Calculated properties

[r²SCAN] CaIn₅O₈ in F4̄3m, (100) slab: adsorption energy of whole H2 in r2SCAN = -0.06 eV